With r2SCAN, we obtain for substitutional gold on the magnesium site (Au<sub>Mg</sub>) (next to 4 Ag and 2 Mg) in Sr<sub>2</sub>Mg<sub>3</sub>Ag<sub>2</sub> (space group C2/m) (substituted fraction x = 1/12) a substitution energy of -0.75 eV.